Computed values

| crystal | symmetry | case | theory | remark | segregation energy per O atom from the bulk to the relaxed fracture surface (negative for an embrittler) [eV] | relative shift of the relaxed separation work from the pure-crystal value [%] | energy per unit cross-sectional area to cleave into two relaxed surfaces [J m⁻²] |
|---|---|---|---|---|---|---|---|
| gallium mononitride | P63mc, #186 | (10-10) cleavage through a layer of interstitial O, wurtzite, 1.51 O atoms/nm² (1 per 4 primitive surface cells), charge-neutral supercell, cleaved across an interlayer spacing of 1.84 Å, both faces terminated by Ga and N | HSE06 on r2SCAN geometries | not checked against measurements | -2.19 | -14.8 | 3.05 |